We ran DFT (PBEsol) on Ti5In4Ga in P4/mmm and found that its electronic DOS in a window of about ±0.2 eV centered on the Fermi energy is 0.822 states/eV per atom.
When a neutral phosphorus-on-antimony antisite (next to 2 Al and 2 In) in AlIn3P2Sb2 in Amm2, #38 (32-atom cell, from the pure elements) is calculated with r²SCAN+SOC (remark: doubtful: it includes the strain energy of another functional's geometry), the formation enthalpy is -0.29 eV.
We ran DFT (LDA) on Ga3AlTeS2Se in Cm, #8 and found that its calculated band gap is 0.91 eV.
We ran r²SCAN+SOC on a neutral C interstitial in MgPt2Ga in P63/mmc (32-atom cell, from the pure elements) (remark: doubtful: it includes the strain energy of another functional's geometry) and found that its formation enthalpy is 2.67 eV.
We ran DFT (r2SCAN) on a neutral calcium vacancy in ZrCa6Se8 in Fm-3m, #225 (30-atom cell) and found that its mean outward displacement of first-shell atoms from the defect site is 0.042 Å and its maximum host-atom displacement is 0.058 Å.
When a neutral C vacancy (next to 4 Nb and 2 Ti) in Ti3Nb3C2N4 in Pm (24-atom cell) is calculated with BLYP, the electronic DOS in a window of about ±0.4 eV centered on the Fermi energy is 0.412 states/eV per atom.
When Ge2Si5C in I-4, #82 is calculated with DFT (PBEsol), the volume is 17.5 Å3/atom.
When the (110) surface of TiRhCoZn in F-43m (8.3 Å film) is calculated with HISS (remark: doubtful: it includes the strain energy of another functional's geometry), the γ_surf is 2.64 J/m^2.